Computed values

We ran PBE0-D3(BJ) on the gas-phase reaction TiPh(OMe)3 → Ti(OMe)3 + Ph and found that its initial-state Ti-C bond length for the ligand that is lost is 2.084 Å, its total bond order to the leaving ligand (Wiberg-Mayer analysis) is 0.79, its inverse compliance constant of the breaking bond is 202 N/m, its q_Bader(leaving ligand) in the reactant is -0.50 e and its De to unrelaxed fragments is 322 kJ/mol.
When the gas-phase reaction TiEt4 → TiEt3 + Et is calculated with PBE0-D3(BJ), the initial-state Ti-C bond length for the ligand that is lost is 2.074 Å, the total bond order to the leaving ligand (Wiberg-Mayer analysis) is 0.85, the inverse compliance constant of the breaking bond is 188 N/m, the q_Bader(leaving ligand) in the reactant is -0.48 e and the De to unrelaxed fragments is 297 kJ/mol.